Within r2SCAN+U, Li5Fe2Al3O10 (space group C2/m) is found to have a ρ_calc of 3.80 g/cm³ and a formation energy with respect to competing phases of 27 meV per atom.
Ba2CeTa2N6 (space group I4/mmm) was studied in r2SCAN+rVV10, where its V/N equals 15.8 A^3/atom.
Within an optimally tuned hybrid (PBE-based), calcium magnesium nitride (space group P-3m1) is found to have a calculated energy difference ΔEg between the smallest direct and fundamental band gaps using the optimally tuned (OT) hybrid of 0.00 eV, a tuned SR EXX fraction of 21.9 % and a WF spread Ω for the orbital used to tune the hybrid of 1.66 Å².
Within r2SCAN+rVV10, Sr2MgP2 (space group Pnma) is found to have a total magnetic moment per atom of 0.00 μ_B/atom.
Within DFT-HSE06, Be3H4Cl2 (space group C2) is found to have a calculated energy gap of 6.69 eV.
Within r2SCAN+U, manganese(VI) oxide (space group P4/mmm) is found to have a B0 of 147 GPa.
Within r2SCAN+U, LiAlV4O6 (space group P-31m) is found to have a formation energy of -2.33 eV per atom.
Within DFT-PBE, MoReFeB2 (space group Cmmm) is found to have a ρ_calc of 11.57 g/cm³, a formation energy with respect to competing phases of 41 meV per atom, a cohesive energy Ec of 6.66 eV per atom and a D(EF) of 0.67 per eV per atom.
Ni2CoTeO6 (space group R-3) was studied in DFT-r2SCAN, where its highest magnetic moment on any atom equals 2.52 μ_B, its μ0M equals 0.00 T and its min(E_non-FM) − EFM equals -19.2 meV per magnetic atom.
CrVI6 (space group P-31m) was studied in r2SCAN+rVV10, where its V/N equals 35.3 A^3/atom.
Within r2SCAN+U fit to orders, La2NiO4 (space group I4/mmm) is found to have a spin-wave bandwidth from exchange constants fitted to magnetic orderings of 128 meV, a Curie-Weiss temperature from energy mapping of -580 K, a spin-wave speed c from a spin model fitted to the energies of magnetic orderings of 52.8 km/s and a mean-field Néel temperature T_N from energy mapping of 505 K. Measurements on La2NiO4 (phase not stated) find a Curie-Weiss temperature of -500 K (approximate, high-temperature Curie-Weiss fit, magnetic susceptibility).
Within DFT-PBE, Heusler Zr2TiAl is found to have a highest magnetic moment on any atom of 1.22 μ_B, a μ0M of 0.00 T, an absolute DOS spin polarization at EF of 0.0 % and a min(E_non-FM) − EFM of -32 meV per magnetic atom.
Within r2SCAN+U, Cs3Ni2I7 (space group I4/mmm) is found to have a formation energy of -0.99 eV per atom.
Within DFT-HSE06, PbB26O40 (space group C2) is found to have a calculated energy gap of 4.66 eV.
Rb3Mo2Br9 (space group R3m) was studied in r2SCAN+rVV10, where its formation energy equals -1.34 eV per atom.
Within DD-RSH-CAM with spin-orbit coupling, AgInS2 (space group Pna21) is found to have a calculated DD-RSH-CAM minimum direct gap minus fundamental gap of 0.00 eV.